| formula | space group | system | method | result |
|---|---|---|---|---|
| Ti₈C₄O₃ | No. 12 | neutral C self-interstitial, 30-atom supercell | r2SCAN meta-GGA | displacement d_max of the most displaced host atom 2.948 angstrom |
| Ta₄WMo₃ | No. 47 | - | r2SCAN meta-GGA | density of states within about 0.4 eV of the Fermi energy 0.779 states/eV per atom |